Calculated properties

Mn2Fe2Co (C2/m), (110) surface, 11.1 Å film | WC | work function 4.09 eV
Nb2TaC3 (P-3m1), neutral Nb antisite on the Ta site, 24-atom host supercell, chemical potentials taken from the elemental phases | SevenNet-0 (machine-learned potential) | E_f 0.27 eV
MgZnTe2 (P-4m2), Sb substituting for Te, 6.25% Sb | PBEsol | unit cell dimension a 4.377 Å | lattice constant c 6.390 Å | mean distance between the dopant and its 4 nearest neighbours 2.699 Å | ΔV_atom/V_atom -0.030 %
gold (Au), (001) surface plane, 6.1 Å thin film | SevenNet-0 (machine-learned potential) | surface energy σ 0.95 J m-2 [experimental value: Au (Fm-3m): mean surface energy 1.35 J/m² (solid-vapor)]
NiTiGeSi(100) slab (Pmn21), 3.9 Å thin film | BLYP (remark: doubtful: it includes the strain energy of another functional's geometry) | surface energy σ 0.70 J m-2
Ru2NbTi (P4/mmm), substitutional Co impurity at the Ru site, substitution level 1/16 | PBEsol | cell spin magnetic moment 2.103 μ_B | maximum site-projected spin moment 1.360 μ_B
As2Sb2Br5ClI6, nanosheet | r2SCAN | mean nearest-neighbor separation 2.570 Å | separation of the outermost nuclei along the surface normal 3.527 Å | unit cell dimension a 7.457 Å | b-axis lattice constant 12.97 Å | average distance between each Cl atom and its closest neighbour 2.227 Å | average distance between each Br atom and its closest neighbour 2.403 Å
lautite (CuAsS) (Pnma) | LDA | density of states within about 0.4 eV of the Fermi energy 0.111 states/eV per atom
PtCo (Pmma) | PBEsol | softest optical mode frequency at q = 0 (negative if unstable) 73.19 cm^-1
SnMg4GeSi2O12 (P1) | LDA | computed VBM–CBM gap 2.78 eV
AlIn4P3As2(11-20) slab (R3m), 8.3 Å thin film | PBE (remark: doubtful: it includes the strain energy of another functional's geometry) | surface energy σ 0.48 J m-2
SiGe (Pmm2), neutral missing Ge atom (next to 1 Ge and 3 Si), 32-atom supercell, Ge-rich conditions | PET-OMat-S (machine-learned potential) | E_f 3.27 eV
A15 IrNb3, neutral missing Ir atom, 32-atom supercell, Ir-rich conditions | TPSS (remark: doubtful: it includes the strain energy of another functional's geometry) | E_f 5.29 eV
4H-NbSe2 (P-6m2), neutral Se vacancy (site 1 of 4), 36-atom cell | r²SCAN+D3(BJ) (remark: doubtful) | density of states within about 0.4 eV of the Fermi energy 0.646 states/eV per atom
SnNi3(0001) slab (P63/mmc), 10.6 Å thin film | PBEsol | work function 4.81 eV
NbTiC2 (R-3m), substitutional P impurity at the C site, substitution level 1/14 | PET-OMat-S (machine-learned potential) | ΔE_sub 1.09 eV
TiWAsP (Imm2), (010) surface, 6.6 Å film | PBEsol | ionization potential 4.64 eV
chromium(III) oxychloride (CrOCl) (Pmmn) | rVV10 | magnetic moment per atom 1.00 μB/atom
gamma-CuI (F-43m), neutral I vacancy, 32-atom cell, Cu-rich | LDA | E_f 1.75 eV
Sn9Si7 (Cm) | r2SCAN | unit cell dimension a 8.604 Å | b-axis lattice constant 8.583 Å | lattice constant c 12.15 Å | lattice angle β of the conventional cell 90.19 degrees
nickel trialuminide (NiAl3) (Pnma), (010) surface plane, 11.0 Å thin film | optB88-vdW (remark: doubtful: it includes the strain energy of another functional's geometry) | surface energy σ 1.61 J m-2
Si2N2O (Cmc21) | HSE06@PBE | computed VBM–CBM gap 6.58 eV
Sb2Se2Te (R3m), nanosheet, 2-layer | LAK (remark: doubtful) | ionization potential 5.39 eV
orthorhombic thallium iodide, nanosheet, 2-layer | rev-vdW-DF2 | mean nearest-neighbor separation 3.308 Å | separation of the outermost nuclei along the surface normal 10.08 Å | average interlayer spacing 6.474 Å
MAX-phase GaMo2C, substitutional N impurity at the C site, 25% N doping | PBEsol | density of states within about 0.4 eV of the Fermi energy 0.608 states/eV per atom
Heusler SnMnNi2(110) slab (Fm-3m), 6.4 Å thin film | LDA | density of states within about 0.2 eV of the Fermi energy 0.622 states/eV per atom | electron spin polarization in an energy window around E_F -18.70 % | maximum site-projected spin moment 3.967 μ_B
Ba3CdInSb4 (Cm) | SevenNet-0 (machine-learned potential) | mean atomic volume 36.7 A^3/atom
magnesium germanium nitride (MgGeN2) (R-3m), neutral H at an interstitial site, 28 atoms per supercell | PBEsol | maximum atomic displacement in the host lattice 0.280 Å
KAlF4 (I-4m2), Pb substituting for K, 1 in 8 | PBE | unit cell dimension a 7.287 Å | lattice constant c 3.845 Å | mean distance between the dopant and its 8 nearest neighbours 2.960 Å | ΔV_atom/V_atom 1.379 %
ScInCu2O4 (P-3m1), neutral missing Sc atom, 32 atoms per supercell | PBEsol (remark: doubtful) | computed largest spacing between adjacent energy levels near the Fermi level 0.341 eV
NbTa(010) slab (Cmmm), 18.6 Å thin film | r2SCAN | density of states within about 0.2 eV of the Fermi energy 1.207 states/eV per atom
In2PAs (P3m1), (11-20) surface, 4.2 Å film | PBEsol | ionization potential 5.45 eV